Computed values

At the optB88-vdW//rev-vdW-DF2 level, the splitting of surface-bound HF into adsorbed fluorine and hydrogen atoms on Ir(111) (remark: the same calculation in rev-vdW-DF2 missed its lab check) shows an activation barrier from the adsorbed reactant of 0.53 eV and an energy of the transition state relative to the gas-phase reactant of 0.34 eV. According to optB88-vdW//rev-vdW-DF2, the reaction CH3CH* → CH3* + CH* on Ni/Si-terminated NiSi(010) (axes b < a < c) (remark: the same calculation in rev-vdW-DF2 missed its lab check; the surface itself rearranges) has an activation barrier from the adsorbed reactant of 1.72 eV. According to RPBE//rev-vdW-DF2, the reaction MoHCp2* → MoH(Cp)* + (Cp)* on Mo(321) has an activation barrier from the adsorbed reactant of 0.16 eV. At the RPBE//rev-vdW-DF2 level, H loss from adsorbed cyclopentadienyl to give cyclo[CCHCHCHCH]* and H* on Ru(0001) shows an activation barrier from the adsorbed reactant of 0.95 eV. According to RPBE//rev-vdW-DF2, the reaction Rh(cod)(Cp)* → Rh(Cp)* + cod* on Rh(111) (cod: 1,5-cyclooctadiene) (remark: DFT didn't follow the whole path; the reactant is unbound in this method, so this means little) has an activation barrier from the adsorbed reactant of 2.06 eV. According to RPBE//rev-vdW-DF2, the reaction Al(EtCp)(CH3)* → Al(EtCp)* + CH3* on Al/Ir-terminated IrAl(110) (remark: close to its periodic image, so may depend on the cell's size; a lower path, on which other bonds change too, may exist; a much lower path may exist) has an activation barrier from the adsorbed reactant of 2.21 eV. According to RPBE//rev-vdW-DF2, the reaction AlH3(N(CH3)3)* → AlH2(N(CH3)3)* + H* on Al-terminated RuAl(100) precovered with 1.9 tmm per nm² (1.07 nm² cell, tmm: trimethylenemethane) has an activation barrier from the adsorbed reactant of 1.09 eV, an energy of the transition state relative to the gas-phase reactant of 0.04 eV and an energy of the transition state less that on the clean surface, both relative to the gas of 0.47 eV. According to r2SCAN+rVV10//rev-vdW-DF2, the reaction Mo((CH3)3CN)2(N(CH3)2)(NH2)* → Mo((CH3)3CN)2(HN(CH3)2)(NH)* on Mo/N-terminated β-Mo2N(001) (remark: the same calculation in rev-vdW-DF2 missed its lab check) has an activation barrier from the adsorbed reactant of 2.13 eV. According to optB88-vdW//rev-vdW-DF2, scission of C2H6* into C2H5* and H* on γ-TiAl(110) terminated by Al (remark: the same calculation in rev-vdW-DF2 missed its lab check) has an activation barrier from the adsorbed reactant of 1.52 eV and an energy of the transition state relative to the gas-phase reactant of 1.28 eV. At the optB88-vdW//rev-vdW-DF2 level, CH3N(CH)CH2CN(CH)CH3(a) → CH3N(CH)CCH2(a) + CH3NCH(a), CoAl(110), Al/Co termination (remark: the same calculation in rev-vdW-DF2 missed its lab check) shows an activation barrier from the adsorbed reactant of 0.48 eV. According to rev-vdW-DF2, the reaction SiH2F2* → SiHF2* + H* on Si-terminated C54-TiSi2(111) (remark: this method missed its lab check; the path may rise further; only an estimate, as no saddle converged) has an activation barrier from the adsorbed reactant of 0.06 eV and an energy of the transition state relative to the gas-phase reactant of -0.34 eV. At the optB88-vdW//rev-vdW-DF2 level, Al(C2H5)Cl(a) → AlCl(a) + C2H5(a), NiAl(110), Al/Ni termination (remark: the same calculation in rev-vdW-DF2 missed its lab check) shows an activation barrier from the adsorbed reactant of 0.74 eV. At the RPBE//rev-vdW-DF2 level, the reaction Ti(N(CH3)2)3* → Ti(N(CH3)2)2* + N(CH3)2* on Si-terminated TiSi(210) (axes b < c < a) shows an activation barrier from the adsorbed reactant of 0.66 eV. At the r2SCAN+rVV10//rev-vdW-DF2 level, the reaction CpH* → (Cp)* + H* on Si-terminated ZrSi2(021) (axes c < a < b) (remark: the same calculation in rev-vdW-DF2 missed its lab check) shows an activation barrier from the adsorbed reactant of 1.12 eV and an energy of the transition state relative to the gas-phase reactant of -0.60 eV. At the r2SCAN+rVV10//rev-vdW-DF2 level, the reaction Ni(iPr-amd)* → Ni* + iPr-amd* on Ni-terminated δ-Ni2Si(100) (axes b < a < c) (iPr-amd: N,N'-diisopropylacetamidinate) (remark: the same calculation in rev-vdW-DF2 missed its lab check) shows an activation barrier from the adsorbed reactant of 0.58 eV. At the optB88-vdW//rev-vdW-DF2 level, *SiH3SiH → *SiH3 + *SiH on the Si-terminated (10-12) facet of NbSi2 (remark: the same calculation in rev-vdW-DF2 missed its lab check) shows an activation barrier from the adsorbed reactant of 0.49 eV.